Calculated properties

r²SCAN run on Hf5ZrN4 (Pmmm), (130) surface finished: work function Φ = 3.06 eV
r2SCAN+rVV10 run on CrW2Mo2O15 (P-1) finished: ΔEf = -2.08 eV/atom
r²SCAN run on KBTeO5 (Pna21), (110)-oriented surface finished: ionization potential = 5.17 eV
HSE run on Ba2Si5N8 (Pmn21) finished: calculated bandgap energy = 4.13 eV [experimental value: optical gap = 4.0 eV (reflection spectrum)]
HSE run on LiGdHg10Se4S8 (P1) finished: calculated min. direct gap = 1.31 eV
r²SCAN run on Ir8Nb (I4/mmm), (301)-oriented surface finished: hydrogen adsorption energy calculated with the r²SCAN functional = -0.67 eV
r²SCAN run on CeLaN2 (R-3m), single oxygen impurity atom finished: enthalpy of solution of O substituting for N = -6.37 eV, N-site substitutional solution enthalpy of O at solute saturation = 0.15 eV, relaxation volume of O on the N site = -1.8 Å^3
r²SCAN run on Sc3Se4 (Cmmm) finished: rigidity modulus = 46 GPa, Young's modulus E = 111 GPa
the study of doping limits (r2SCAN+rVV10, against HSE06's band edges) run on Mg3TeSe2 (Imm2) finished: p-type Fermi level limit above Ev = 0.18 eV, n-type pinning energy below the CBM = -0.50 eV, larger of the doping-limit offsets EC − E_lim(n) and E_lim(p) − EV = 0.18 eV
r2SCAN+rVV10 run on BiCsTe2 (P-3m1), (10-11)-oriented surface finished: E_surf = 0.33 J m-2
GGA-PBEsol run on Nd2CuGa3 (Imm2) (remark: 4f moments left out) finished: net magnetization = 0.00 Bohr magnetons per atom
r²SCAN run on MoIn2O6 (P321) finished: mass density = 6.37 g/cc, energy above the lowest-energy combination of other phases = 53 meV per atom, cohesive energy (E_coh) = 4.97 eV/atom